Computed values

Calculations on Hf$_{4}$RhZn (P4/mmm) with DFT (r2SCAN) yield a mean Hf Bader volume of 18.0 Å³, a mean Rh Bader volume of 22.2 Å³ and a mean Zn Bader volume of 20.0 Å³.